Calculated properties

According to r²SCAN, intermetallic La₄Mg₃Co₂ [No. 10] has a states at the Fermi level per eV per atom of its element (La 5d) of 1.04, a states at the Fermi level per eV per atom of its element (La 4f) of 0.10 and a states at the Fermi level per eV per atom of its element (Co 3d) of 0.47. According to r²SCAN, intermetallic Ti₃Pt₂Zn₂ [No. 65] has an elastic constant (C44) of 38.4 GPa, an elastic constant (C55) of 93.1 GPa and an elastic constant (C66) of 105 GPa. According to r²SCAN, Cu₂As (copper arsenide) [No. 129] has a resistivity times mean free path along worst axis of 13.3 ×10⁻¹⁶ Ω m². At the r²SCAN level, intermetallic TiPd₈Sn₂ [No. 12] shows an interband ε2 (3 eV) of 13 and an interband ε2 (5 eV) of 6.3. At the r2SCAN+rVV10 level, NaHg₂GaCl₄ (sodium mercury gallium chloride) [No. 1] shows an electron density of states mass of 0.80 m_e, an effective density of conduction states at 300 K of 1.8e+19 per cm³, a distance to the next conduction band of 0.71 eV, a hole mass of 0.66 m_e, a hole density of states mass of 2.0 m_e and an effective density of valence states at 300 K of 7.1e+19 per cm³. According to r2SCAN+rVV10, Ag₃ReBr₇ (silver rhenium bromide) [No. 8] has a formation energy of -0.38 eV/atom. According to r2SCAN+rVV10, C₁₀H₁₈CoN₂O₈ [No. 14] has an electron density of states mass of 6.5 m_e, an effective density of conduction states at 300 K of 4.1e+20 per cm³, a distance to the next conduction band of its spin of 0.00 eV, a distance to the conduction bottom of the other spin of 1.02 eV, a hole mass of 8.1 m_e and a hole density of states mass of 8.9 m_e. According to r²SCAN, CoNi₃Si₂ (cobalt nickel silicide) [No. 72] has a mean Bader charge (Co) of -0.48 e, a mean Bader charge (Ni) of -0.18 e and a mean Bader charge (Si) of 0.52 e. At the r²SCAN level, intermetallic Sc₂Au [No. 189] shows a volume of 21.6 Å³/atom. According to r²SCAN, EuSi₂ (europium silicide) [No. 141] has a nearest neighbours (Si–Si) of 2.30 Å and a nearest neighbours (Eu–Si) of 3.11 Å. At the r²SCAN level, MgSe₂ (magnesium selenide) [No. 58] shows a distance to the next valence band of 0.00 eV. At the r²SCAN level, Cu4Mo5O17 [P-1] shows a hole mass (at 33° from the normal to the bc plane) of 4.5 m_e, a hole mass (at 33° from b) of 5.9 m_e and a hole mass (at 15° from the normal to the ab plane) of 28 m_e. According to r2SCAN+U+rVV10, CuSb2Xe4F20 [I-4] has a net magnetic moment of 0.04 μB/atom. According to r²SCAN, intermetallic LaPd₃Ga₄ [No. 123] has a states at the Fermi level of 0.48 per eV per atom. According to r²SCAN, ordered Hf₀.₅Zr₁.₅Cu [No. 123] has a formation energy of -0.08 eV/atom. At the r²SCAN level, intermetallic FePt₅ [No. 65] shows a volume of 14.9 Å³/atom. At the r2SCAN+rVV10 level, NdSeTe₂ [No. 63] shows an elastic constant (C11) of 116 GPa, an elastic constant (C12) of 10.7 GPa, an elastic constant (C13) of 74.9 GPa, an elastic constant (C22) of 64.0 GPa, an elastic constant (C23) of 9.9 GPa and an elastic constant (C33) of 119 GPa. At the r²SCAN level, LiCuNp2O2Se2 [P-4m2] shows a field gradient Vzz (Li) of 0.00 ×10²¹ V/m², a field gradient Vzz (Cu) of -0.47 ×10²¹ V/m², a field gradient's asymmetry (Cu) of 0.18, a quadrupole coupling size (Cu) of 2.52 MHz, a highest NQR line (Cu) of 1.27 MHz and a field gradient Vzz (Se) of -7.64 ×10²¹ V/m². At the r²SCAN level, intermetallic AuZn₂Ga [No. 11] shows a calculated band gap of 0.00 eV. At the r²SCAN level, Sc4Pt7Ga6 [Im-3m] shows a plasma frequency of 2.92 eV, a rms Fermi velocity of 4.40 ×10⁵ m/s and a resistivity times mean free path of 26.3 ×10⁻¹⁶ Ω m². According to r²SCAN, PdGeSb [P21/c] has a nearest neighbours (Pd–Ge) of 2.51 Å and a nearest neighbours (Pd–Sb) of 2.70 Å. According to r²SCAN, CaCoC2 [Cc] has a volume of 12.5 Å³/atom. At the HSE level, Ta₂FeSi₂ (tantalum iron silicide) [No. 12] shows a sizes of the largest moments within atomic spheres (Fe) of 1.73 μB. According to r2SCAN+rVV10, Cs₄Au₂BiAs (cesium gold bismuth arsenide) [No. 38] has an electrons per atom (filled shells, Bi 6p) of 4.4, a band centre from the valence band top (filled shells, Bi 6p) of -1.33 eV, an electrons per atom (filled shells, As 4s) of 1.8, a band centre from the valence band top (filled shells, As 4s) of -10.02 eV, an electrons per atom (filled shells, As 4p) of 4.4 and a band centre from the valence band top (filled shells, As 4p) of -1.62 eV. At the r2SCAN+rVV10 level, Ga₂CrS₄ (gallium chromium sulfide) [No. 2] shows a hole density of states mass of 5.1 m_e, an effective density of valence states at 300 K of 2.9e+20 per cm³ and a distance to the next valence band of its spin of 1.23 eV. At the r²SCAN level, YPd₇P₂ (yttrium palladium phosphide) [No. 139] shows a plasma frequency of 4.03 eV, a rms Fermi velocity of 4.67 ×10⁵ m/s, a resistivity times mean free path of 16.4 ×10⁻¹⁶ Ω m², a lowest plasma frequency of 3.29 eV, a highest plasma frequency of 4.35 eV and a resistivity times mean free path along best axis of 13.4 ×10⁻¹⁶ Ω m². At the r2SCAN shifted to the HSE06 gap + spin-orbit coupling level, ordered LiSr₀.₅Ca₀.₅Bi [No. 164] shows a refractive index at long wavelengths of 3.38, an electronic permittivity of 11.4, a refractive index at 589 nm of 4.07, a birefringence at long wavelengths of 0.200, a birefringence at 589 nm of 0.364 and an onset of direct absorption at 1 per μm of 0.88 eV. According to r²SCAN, Rh₄Zn₂GaSi (rhodium zinc gallium silicide) [No. 123] has a mean Bader basin volume (Rh) of 15.8 Å³, a mean Bader basin volume (Zn) of 9.8 Å³, a mean Bader basin volume (Ga) of 10.9 Å³ and a mean Bader basin volume (Si) of 10.6 Å³. At the r²SCAN level, Ho₅Ni₂Sb (holmium nickel antimonide) [No. 140] shows a quadrupole coupling size (Sb) of 8.35 MHz and a highest NQR line (Sb) of 2.50 MHz. According to r²SCAN, Pd₃VS₄ (palladium vanadium sulfide) [No. 215] has a reflectance (450 nm) of 30 %, a reflectance (550 nm) of 33 %, a reflectance (633 nm) of 32 % and a reflectance (650 nm) of 35 %. At the r²SCAN level, ZrTi₂InB (zirconium titanium indium boride) [No. 123] shows a nearest neighbours (Ti–B) of 2.18 Å, a nearest neighbours (Zr–B) of 2.30 Å and a nearest neighbours (Zr–In) of 3.09 Å. According to r²SCAN, intermetallic Re₃Pd [No. 194] has a unscreened plasma energy of free electrons of 4.93 eV, a least unscreened plasma energy over polarisations of 4.20 eV, a lowest plasmon of 14.22 eV, a sunlight absorbed by an opaque piece of 39 %, a daylight through a 10 nm film of 9 % and a width of hyperbolic range of 0.00 eV.